Relaxed structures from a DFT study of interstitial H near the interface of HfO2 on GaN(0001)

They can include metastable forms and reference structures, such as a clean host or a free molecule. Learned potentials proposed many of the starting structures, and made any amorphous part.

A periodic cell (Ga150H9Hf72N150O146, net moment 1 μB), relaxed in HSE06:
527
Lattice="11.037 11.47 0 -11.92 11.47 0 0.3635 -0.1144 23.3649" pbc="T T T"
N -2.513 2.607 0.093
N 2.572 3.973 0.12
N -0.489 4.726 0.145
N 4.9 6.372 0.116
N 1.841 7.024 0.143
N -1.227 7.883 0.089
N -10.487 10.255 0.113
N 0.998 10.258 0.107
N -5.203 11.899 0.083
N 6.283 11.883 0.09
N -2.943 14.094 0.053
N -6.136 14.843 0.087
N 5.367 14.826 0.089
N 1.413 18.52 0.145
N -1.676 19.352 0.106
N 0.572 1.6 0.195
N -6.568 6.395 0.167
N -4.478 8.64 0.209
N 6.999 8.629 0.212
N 4.172 9.333 0.218
N -7.304 9.361 0.233
N 0.137 13.055 0.184
N 2.191 15.4 0.194
N -3.461 5.639 0.274
N -2.145 10.931 0.324
N 9.334 10.932 0.331
N -0.849 16.261 0.294
N -3.892 17.104 0.271
N 3.247 12.425 0.397
N -8.249 12.452 0.375
Ga 4.375 4.564 0.729
Ga 0.557 8.43 0.696
Ga -2.662 9.081 0.724
Ga 3.98 16.027 0.73
Ga 0.131 19.894 0.706
Ga -3.11 20.563 0.732
Ga -0.742 2.921 0.826
Ga -3.916 3.786 0.783
Ga 1.267 5.263 0.804
Ga -1.636 6.112 0.815
Ga 5.84 10.075 0.845
Ga -8.681 10.599 0.77
Ga 2.806 10.584 0.773
Ga -3.432 12.322 0.764
Ga 8.044 12.323 0.784
Ga -1.162 14.358 0.792
Ga -4.369 15.26 0.781
Ga 3.562 7.601 0.888
Ga -5.629 10.079 0.85
Ga -6.527 13.097 0.885
Ga 4.964 13.089 0.888
Ga -9.672 13.669 0.908
Ga 1.831 13.652 0.916
Ga 1.008 16.769 0.857
Ga -2.105 17.631 0.859
Ga -5.29 18.327 0.945
Ga 3.115 19.088 0.898
Ga -4.835 6.867 0.958
Ga -11.812 11.394 0.991
Ga -0.334 11.383 0.992
N 4.451 4.573 2.724
N 0.519 8.395 2.703
N -2.589 9.141 2.724
N -3.44 12.244 2.736
N -4.334 15.286 2.748
N 4.028 16.044 2.74
N 0.079 19.863 2.715
N -3.032 20.606 2.729
N -0.792 3.007 2.796
N -3.889 3.817 2.76
N 1.365 5.319 2.766
N -1.691 6.105 2.775
N -7.888 7.628 2.832
N 3.586 7.616 2.817
N -5.64 9.983 2.805
N 5.832 9.973 2.801
N -8.744 10.67 2.764
N 2.735 10.659 2.767
N 8.034 12.234 2.755
N -6.534 13.013 2.812
N 4.949 13.009 2.821
N -9.645 13.729 2.841
N -1.227 14.489 2.758
N 0.956 16.795 2.808
N -2.13 17.572 2.79
N -5.246 18.322 2.849
N -4.797 6.862 2.862
N -0.368 11.419 2.886
N 1.835 13.717 2.856
N -0.81 22.887 2.887
Ga -2.568 2.537 3.412
Ga 2.701 4.061 3.407
Ga -0.388 4.806 3.413
Ga -3.446 5.59 3.431
Ga 4.894 6.333 3.43
Ga 1.802 7.107 3.397
Ga -1.247 7.897 3.379
Ga -4.338 8.669 3.417
Ga 7.135 8.665 3.413
Ga -7.41 9.424 3.407
Ga 4.064 9.413 3.406
Ga -10.491 10.142 3.428
Ga 0.988 10.139 3.427
Ga -2.164 10.917 3.407
Ga 9.314 10.916 3.414
Ga -5.194 11.749 3.427
Ga 6.28 11.74 3.433
Ga -8.305 12.449 3.412
Ga 3.178 12.44 3.416
Ga -3 14.012 3.401
Ga -6.115 14.807 3.396
Ga 5.373 14.804 3.405
Ga 2.286 15.518 3.421
Ga -0.807 16.278 3.415
Ga -3.892 17.058 3.434
Ga 4.461 17.807 3.433
Ga 1.374 18.589 3.422
Ga -1.685 19.373 3.393
Ga 0.509 1.751 3.466
Ga 0.07 13.223 3.463
N -6.105 14.783 5.35
N 0.504 1.762 5.406
N -2.571 2.527 5.378
N 2.713 4.066 5.366
N -0.381 4.82 5.378
N -3.456 5.594 5.384
N 4.918 6.353 5.376
N 1.819 7.113 5.362
N -1.256 7.888 5.352
N 7.139 8.646 5.37
N -4.338 8.652 5.373
N -7.422 9.409 5.367
N 4.054 9.402 5.364
N 0.959 10.159 5.381
N -2.148 10.929 5.362
N 9.332 10.925 5.369
N -5.206 11.715 5.37
N 6.27 11.706 5.376
N -8.31 12.461 5.362
N 3.17 12.455 5.368
N 0.06 13.234 5.403
N -3.008 14.001 5.365
N 5.375 14.779 5.361
N 2.278 15.531 5.379
N -0.818 16.288 5.376
N -3.898 17.063 5.381
N 4.479 17.826 5.383
N 1.381 18.587 5.381
N -1.697 19.356 5.36
N 0.519 21.63 5.383
Ga 2.282 2.27 5.981
Ga -0.813 3.044 6.033
Ga -3.894 3.806 5.999
Ga 4.482 4.573 5.992
Ga 1.382 5.334 6.007
Ga -1.691 6.108 6.011
Ga -4.791 6.872 6.008
Ga 6.685 6.87 6.008
Ga 3.587 7.627 5.998
Ga 0.499 8.382 6.016
Ga -2.578 9.152 6.021
Ga 8.897 9.15 6.023
Ga -5.66 9.925 5.999
Ga 5.815 9.919 6.001
Ga -8.749 10.676 5.997
Ga 2.729 10.671 5.998
Ga -0.379 11.437 5.994
Ga 11.1 11.437 5.997
Ga -3.447 12.212 6.011
Ga 8.029 12.209 6.015
Ga -6.539 12.984 5.968
Ga 4.94 12.981 5.973
Ga 1.842 13.735 5.984
Ga -1.252 14.514 6.036
Ga -4.336 15.275 5.995
Ga 4.046 16.043 5.997
Ga 0.948 16.801 6.01
Ga -2.131 17.575 6.013
Ga 3.152 19.102 6.003
Ga 0.059 19.854 6.023
N 2.282 2.271 7.926
N 4.492 4.572 7.934
N -5.671 9.915 7.949
N -8.758 10.678 7.944
N 2.72 10.674 7.945
N -0.38 11.454 7.948
N -6.531 12.967 7.908
N 4.947 12.965 7.914
N 1.84 13.738 7.93
N -4.329 15.269 7.946
N 4.052 16.042 7.94
N -0.806 3.049 8.007
N 1.382 5.335 7.975
N -1.699 6.106 7.976
N -4.798 6.876 7.971
N 6.68 6.873 7.969
N 3.582 7.625 7.96
N 0.489 8.383 7.975
N -2.581 9.158 7.98
N 8.895 9.155 7.981
N 5.806 9.91 7.95
N 11.098 11.454 7.951
N -3.447 12.197 7.964
N 8.03 12.195 7.968
N -1.246 14.518 8.008
N 7.148 15.271 7.952
N 0.942 16.802 7.979
N -2.14 17.572 7.976
N 3.142 19.098 7.965
N 0.047 19.853 7.98
Ga 2.73 4.05 8.542
Ga -8.298 12.473 8.531
Ga 3.181 12.469 8.534
Ga -6.108 14.746 8.532
Ga 5.37 14.745 8.535
Ga 2.29 15.517 8.546
Ga 0.534 1.752 8.59
Ga -0.383 4.849 8.638
Ga -3.471 5.597 8.585
Ga 4.908 6.356 8.592
Ga 1.821 7.122 8.605
Ga -1.279 7.883 8.646
Ga -4.348 8.664 8.629
Ga 7.128 8.661 8.632
Ga -7.43 9.411 8.591
Ga 4.047 9.408 8.593
Ga 0.943 10.182 8.562
Ga -2.121 10.93 8.637
Ga 9.356 10.929 8.636
Ga -5.224 11.689 8.58
Ga 6.253 11.685 8.582
Ga 0.094 13.219 8.594
Ga -3.025 13.976 8.584
Ga 8.453 13.976 8.582
Ga -0.822 16.316 8.64
Ga -3.914 17.064 8.585
Ga 4.468 17.826 8.595
Ga 1.381 18.591 8.605
Ga -1.722 19.351 8.645
Ga 0.502 21.653 8.561
N 2.761 4.039 10.479
N -3.498 5.589 10.536
N -7.448 9.417 10.545
N 4.031 9.414 10.549
N 0.935 10.195 10.497
N -5.219 11.674 10.526
N 6.26 11.669 10.526
N -8.278 12.481 10.454
N 3.201 12.476 10.457
N -6.102 14.727 10.457
N 5.373 14.726 10.462
N 2.321 15.505 10.483
N -3.941 17.056 10.536
N 0.494 21.665 10.496
N 0.564 1.766 10.564
N -0.377 4.858 10.65
N 4.878 6.355 10.558
N 1.798 7.118 10.587
N -1.29 7.881 10.606
N -4.363 8.678 10.582
N 7.116 8.674 10.585
N -2.1 10.937 10.602
N 9.378 10.935 10.6
N 0.123 13.231 10.568
N -3.028 13.953 10.554
N 8.449 13.955 10.554
N 4.436 17.825 10.561
N 1.356 18.585 10.588
N -1.732 19.348 10.604
N -0.815 16.323 10.652
Ga 2.368 2.268 11.119
Ga -0.808 3.029 11.068
Ga 4.524 4.528 11.11
Ga 1.465 5.282 11.129
Ga -4.812 6.895 11.136
Ga 6.666 6.892 11.143
Ga 0.47 8.449 11.124
Ga -8.771 10.72 11.071
Ga 2.706 10.716 11.078
Ga 1.928 13.734 11.123
Ga -1.247 14.494 11.072
Ga -4.37 15.253 11.058
Ga 7.106 15.256 11.055
Ga 4.081 15.998 11.12
Ga 1.027 16.748 11.134
Ga 0.027 19.917 11.117
Ga 3.564 7.655 11.189
Ga 11.138 11.45 11.243
Ga -3.478 12.139 11.168
Ga 8 12.14 11.162
Ga -6.525 12.963 11.151
Ga 4.955 12.96 11.15
Ga 3.121 19.127 11.185
Ga -1.779 6.124 11.305
Ga -2.6 9.161 11.336
Ga 8.878 9.159 11.336
Ga -5.706 9.942 11.257
Ga 5.772 9.938 11.263
Ga -0.339 11.446 11.255
Ga -2.218 17.589 11.299
O -0.892 2.793 12.917
O 2.045 5.272 12.944
H 8.851 9.25 12.892
H -2.627 9.251 12.891
O -8.982 11.034 12.852
O 2.497 11.023 12.86
O 4.927 12.742 12.95
O -1.331 14.247 12.92
O -4.403 15.147 12.929
O 7.067 15.157 12.925
O -7.134 15.693 12.936
O 4.344 15.697 12.948
O 2.493 2.392 13.013
O -5.075 6.898 12.977
O 6.401 6.889 12.984
O 0.634 8.625 12.999
O -6.564 12.751 12.952
O 2.055 13.851 13.014
O 1.614 16.743 12.95
O 0.189 20.09 12.993
O 0.332 0.083 13.113
O -2.219 6.245 13.081
O 3.387 7.862 13.073
O -5.84 9.926 13.117
O 5.65 9.92 13.123
O -0.11 11.543 13.127
O -3.621 12.077 13.091
O 7.86 12.085 13.086
O -2.651 17.696 13.075
O 2.939 19.344 13.068
Hf 1.527 7.045 13.905
Hf -3.106 13.931 13.913
Hf 8.365 13.942 13.902
Hf 1.09 18.51 13.894
Hf 0.681 1.934 13.976
Hf 0.25 13.399 13.981
Hf -5.059 5.105 14.082
Hf -5.502 16.562 14.078
Hf -6.339 8.049 14.158
Hf 5.13 8.033 14.182
Hf -8.015 12.31 14.15
Hf 3.48 12.293 14.151
Hf 3.327 4.345 14.327
Hf -10.254 10.211 14.312
Hf 1.232 10.2 14.342
Hf 2.896 15.812 14.351
O 4.691 6.032 14.607
Hf -4.608 11.085 14.619
Hf 6.877 11.081 14.606
O 4.247 17.522 14.602
O -0.048 5.996 14.698
O -0.482 17.469 14.709
Hf -2.059 6.186 15.02
O -4.671 9.008 14.972
O 6.802 9.006 14.985
Hf -2.497 17.637 15.012
O -2.486 4.097 15.054
O -10.059 12.284 15.145
O 1.441 12.275 15.146
O -2.924 15.544 15.073
O 1.476 3.416 15.187
O -8.409 10.471 15.156
O 3.096 10.453 15.152
O 1.014 14.9 15.166
O -1.02 1.819 15.351
O 2.408 5.903 15.433
O -1.467 13.291 15.362
O -7.965 14.007 15.443
O 3.529 13.995 15.434
O 1.964 17.384 15.448
O 1.462 8.281 15.487
O -6.368 11.871 15.531
O 5.14 11.86 15.528
O -4.183 13.162 15.512
O 7.316 13.194 15.52
O -4.495 17.734 15.549
O 1.017 19.761 15.475
O -4.058 6.296 15.562
O -0.148 10.151 15.812
O -5.911 15.552 15.77
O 5.559 15.566 15.763
O -0.605 21.633 15.771
O -2.949 10.719 15.858
O 8.539 10.733 15.854
O -7.181 8.414 16.086
O 4.277 8.374 16.109
O -1.812 7.938 16.248
O -2.239 19.403 16.215
Hf 0.678 4.942 16.334
Hf 0.256 16.419 16.344
Hf -3.669 8.853 16.662
Hf 7.846 8.882 16.654
Hf -1.231 11.632 16.655
Hf 10.274 11.65 16.672
Hf -5.931 13.692 16.691
Hf 5.555 13.698 16.71
Hf -7.3 10.422 16.844
Hf 4.214 10.389 16.841
Hf -2.13 3.132 16.901
O -1.502 5.252 16.874
Hf -2.561 14.589 16.936
O -1.965 16.722 16.875
Hf 2.96 7.136 17.005
Hf 2.096 13.635 17.021
Hf -9.423 13.688 17.021
Hf 2.565 18.652 16.972
O -5.259 10.186 17.126
O 6.24 10.165 17.145
Hf -0.436 20.068 17.124
Hf -0.016 8.585 17.201
O 4.635 5.853 17.314
O 1.96 15.735 17.349
O 4.14 17.304 17.283
O 2.396 4.339 17.378
Hf -4.872 5.462 17.409
Hf -5.259 16.911 17.407
O 0.719 6.592 17.498
O 0.381 12.667 17.519
O 0.232 18.071 17.536
O 0.84 1.171 17.559
O -0.098 3.545 17.563
O -4.405 14.901 17.575
O 7.074 14.937 17.578
O -0.546 15.086 17.639
O -8.402 11.993 17.691
O 3.123 11.962 17.666
O -4.622 7.508 17.889
O 6.944 7.474 17.863
O 2.02 8.889 17.888
O 1.58 20.382 17.863
O -2.107 12.873 18.04
O 9.351 12.895 18.034
O -7.518 14.305 18.077
O 3.988 14.316 18.089
O -0.87 10.219 18.206
O -1.309 21.632 18.174
O -5.862 12.379 18.345
O 5.636 12.377 18.337
O -3.319 9.581 18.674
O 8.181 9.576 18.671
Hf 3.796 4.736 18.798
O -3.091 5.837 18.832
O -7.088 9.815 18.819
O 4.41 9.805 18.827
Hf 3.266 16.22 18.826
Hf -1.134 5.657 18.866
Hf -1.551 17.054 18.854
O -3.529 17.205 18.88
O 2.73 18.314 19.032
O 3.058 6.723 19.075
O -0.997 7.673 19.114
Hf 0.04 2.25 19.183
Hf -5.147 10.565 19.16
Hf 6.348 10.57 19.177
Hf -0.331 13.705 19.167
O -6.08 16.309 19.241
O 5.374 16.349 19.226
O -1.669 19.05 19.191
O 2.151 2.683 19.337
O 1.804 13.902 19.29
O -1.397 3.737 19.615
Hf -7.663 12.649 19.602
Hf 3.82 12.664 19.599
O -1.954 15.074 19.557
Hf -3.642 7.614 19.721
Hf -8.626 8.901 19.713
Hf 2.839 8.948 19.725
Hf -4.004 19.054 19.674
Hf -1.863 10.515 19.948
Hf 9.622 10.469 19.946
O 1.374 16.399 20.058
O -0.102 0.551 20.309
O 2.319 10.755 20.331
O -5.108 8.912 20.445
O 6.422 8.89 20.414
O -9.174 10.684 20.36
O -3.63 11.638 20.425
O 7.894 11.626 20.428
O -0.593 12.126 20.412
O 1.389 5.093 20.744
O -6.286 11.521 20.722
O 5.241 11.532 20.732
O -6.464 13.977 20.702
O 5.102 13.974 20.671
O 0.803 19.232 20.764
O 1.343 7.901 20.866
O 3.909 4.715 20.966
O -2.459 8.76 20.966
O 3.579 16.174 21.043
O -2.93 20.225 21.027
O -1.398 5.907 21.065
O 3.992 7.929 21.136
Hf -5.842 15.894 21.147
Hf 5.715 15.885 21.105
O -1.687 17.218 21.125
O -4.608 6.467 21.188
O -7.553 7.911 21.22
O -0.329 9.898 21.211
O -4.08 14.81 21.224
O -5.019 17.911 21.182
O -0.763 21.303 21.221
O 0.177 2.841 21.277
Hf -0.654 7.861 21.281
O -0.196 14.548 21.272
O 7.505 14.857 21.26
Hf 2.129 17.848 21.326
Hf -1.146 19.302 21.308
Hf 2.626 6.449 21.427
O -9.007 12.925 21.352
O 2.519 12.959 21.43
Hf 1.803 14.876 21.419
Hf 2.115 3.329 21.46
Hf -4.927 12.779 21.484
Hf 6.618 12.802 21.491
Hf -2.095 15.267 21.527
Hf -10.494 11.398 21.612
Hf 1.004 11.445 21.633
Hf -1.499 3.922 21.659
Hf -5.745 8.006 22.093
Hf 5.787 8.017 22.053
H -3.645 17.234 22.65
H -3.215 5.762 22.652
H -1.658 10.805 22.682
H 9.794 10.816 22.686
H -7.95 12.439 22.724
H 3.541 12.429 22.746
H -0.215 16.323 22.686
